DFT results

1. ordered Mg₀.₈Zn₀.₂S₀.₈Te₀.₂ (No. 44): GAM formation energy -0.82 eV per atom